DFT results

Na2BaNp2O7 in I4/mmm / r2SCAN / effective mass of conduction electrons within the a–b plane 4.0 m_e
Mn2Sb3Te in Pm / r2SCAN / volume 25.4 Å^3/atom
monoclinic BaPt(AsO4)2 in C2/m / r2SCAN / VB1–VB2 splitting 0.84 eV
monoclinic Bi2AlTe2BrCl4 in C2/c / r2SCAN+rVV10 / elastic tensor component C44 20.3 GPa / elastic tensor component C55 11.7 GPa / elastic tensor component C66 9.1 GPa / elastic tensor component C15 8.5 GPa / elastic tensor component C25 -1.4 GPa / elastic tensor component C35 -0.8 GPa
monoclinic SrZnNpO5 in C2/c / r2SCAN+U / abs(m_spin) on Np (SOC) 0.95 Bohr magnetons
tetragonal BaAg2Ge2 in I4/mmm / r2SCAN / DOS(E_F) 0.35 per eV per atom
cubic Cs2NaHgF6 in Fm-3m / r2SCAN / T_C 86 K / magnetic transition temperature (MFA) 108 K / Curie–Weiss temperature 108 K / bandwidth of spin-wave excitations 74 meV
rhombohedral Pm2GeCl2 in R-3m / r2SCAN+rVV10 shifted to the HSE06 gap / n_∞ 3.63 / ε_∞ 13.2 / n at 589 nm 1.96 / Δn(λ → ∞) 1.299 / birefringence at 589 nm 1.611 / threshold energy for direct absorption of 1 per micrometer 0.83 eV
Mg2IrAu in Fm-3m / r2SCAN / electron occupation of the 5d subshell per iridium atom 8.7 / DOS-weighted average of E − E_F over occupied Ir 5d states -2.14 eV / electron occupation of the 5d subshell per gold atom 9.8 / DOS-weighted average of E − E_F over occupied Au 5d states -5.34 eV
rhombohedral Ba2Sr(BO3)2 in R-3m / r2SCAN shifted to the HSE06 gap / n_∞ 1.75 / ε_∞ 3.06 / n at 589 nm 1.77 / Δn(λ → ∞) 0.076 / birefringence at 589 nm 0.081 / reciprocal dispersive power 53
tetragonal LaYAgZn in P4mm / r2SCAN / Re ε_r at 633 nm wavelength -4.5 / imaginary part of the dielectric constant at a wavelength of 633 nm 15
MoMn5Co6 in Immm / r2SCAN / mean atoms-in-molecules (AIM) basin volume for Mo 13.8 Å^3 / mean atoms-in-molecules (AIM) basin volume for Mn 10.9 Å^3 / mean atoms-in-molecules (AIM) basin volume for Co 12.6 Å^3
MgCuGa in Pnma / r2SCAN / DOS(E_F) 0.29 per eV per atom
orthorhombic Ag2HgSiS4 in Pmn2_1 / r2SCAN shifted to the HSE06 gap / calculated onset–gap separation (E_onset − E_gap) 0.38 eV / threshold energy for direct absorption of 10 per micrometer 3.09 eV / direct-transition absorption coefficient α(589 nm) 1.7 per μm / theoretical maximum power conversion efficiency of a 0.5 μm thick solar cell from direct absorption 19.3 %
La2AuInSe5 in Cmc21 / r2SCAN+rVV10 / calculated minimum direct energy gap 1.14 eV / calculated E_g (with SOC) 1.09 eV
PdPtZn3Sn2 in P63/mmc, 119Sn Mössbauer spectrum / r2SCAN / Sn Mössbauer isomer shift with respect to CaSnO3 or SnO2 1.92 mm/s / Sn quadrupole splitting 0.17 mm/s / electric field gradient V_zz at Sn -2.04 ×10²¹ V/m² / Sn-site field-gradient asymmetry parameter 0.00
Cs2ThIBr5 in I4mm / r2SCAN with spin–orbit coupling / VB spin splitting 0.00 meV / SOC-induced conduction-band spin splitting 2 meV
triclinic Ca2Cr2O7 in P-1 / r2SCAN+U / onset of opposite-spin states below the top of the valence band 2.14 eV / E_CBM(opposite spin) − E_CBM 0.94 eV
hexagonal Y3RhAu2In3 in P-62m / r2SCAN / Bader partial charge averaged over Y sites 1.73 e / Bader partial charge averaged over Rh sites -1.32 e / Bader partial charge averaged over Au sites -1.79 e / Bader partial charge averaged over In sites -0.09 e
Ca3Pt2Zn2As4 in P-3m1 / r2SCAN / L* value 62 / a* value 8 / b* -5 / C* 9
monoclinic C8H11ClCoN3O5P in C2/m / r2SCAN+rVV10 shifted to the HSE06 gap / threshold energy for direct absorption of 1 per micrometer 4.11 eV / calculated onset–gap separation (E_onset − E_gap) 0.44 eV / threshold energy for direct absorption of 10 per micrometer 5.89 eV / direct-transition absorption coefficient α(589 nm) 0.00 per μm / theoretical maximum power conversion efficiency of a 0.5 μm thick solar cell from direct absorption 0.1 %
tetragonal Zr3Bi in P4/mmm / r2SCAN / DOS(E_F) (with SOC) 0.97 per eV per atom
hexagonal CaZn2 in P6/mmm / r2SCAN / ΔE_f -0.29 eV per atom [lab value: CaZn2 (Imma): formation enthalpy = -22.5 kcal/mol (298 K)]
tetragonal Ba2RhGa7 in P-4m2 / r2SCAN / Im ε_inter at ħω = 0.5 eV 54 / Im ε_inter at ħω = 0.75 eV 48 / Im ε_inter at ħω = 1 eV 31 / Im ε_inter at ħω = 1.25 eV 22 / Im ε_inter at ħω = 1.5 eV 31 / Im ε_inter at ħω = 2 eV 22
rhombohedral MnPd3O8 in R-3m / r2SCAN / ΔE_f -0.79 eV per atom
monoclinic C16H14INO in P2_1 / r2SCAN+rVV10 shifted to the HSE06 gap / threshold energy for direct absorption of 1 per micrometer 4.17 eV / calculated onset–gap separation (E_onset − E_gap) 0.02 eV / threshold energy for direct absorption of 10 per micrometer 4.21 eV / direct-transition absorption coefficient α(589 nm) 0.00 per μm / theoretical maximum power conversion efficiency of a 0.5 μm thick solar cell from direct absorption 0.0 %
tetragonal Sr4Fe3IrO12 in P4/m / r2SCAN+U / net magnetic moment μ 0.35 Bohr magnetons per atom
monoclinic La3NTeSe in P2_1/m / r2SCAN+rVV10 / volume 30.4 Å^3/atom
hexagonal HfMnAs2 in P-6m2 / r2SCAN / electric field gradient V_zz at Hf -10.8 ×10²¹ V/m² / Hf-site field-gradient asymmetry parameter 0.00 / absolute value of eQV_zz/h at the hafnium nucleus 883 MHz / max. NQR freq. (Hf) 189 MHz / electric field gradient V_zz at Mn -0.89 ×10²¹ V/m² / Mn-site field-gradient asymmetry parameter 0.00
hexagonal Hf6ZnAl2 in P-62m / r2SCAN / mean atoms-in-molecules (AIM) basin volume for Hf 19.0 Å^3 / mean atoms-in-molecules (AIM) basin volume for Zn 21.0 Å^3 / mean atoms-in-molecules (AIM) basin volume for Al 22.5 Å^3
orthorhombic NiPd2Sb2 in Ibam / r2SCAN / DOS(E_F) 0.41 per eV per atom
AuCu3-type UGe3 / r2SCAN / distance between the nearest uranium and germanium atoms 2.99 Å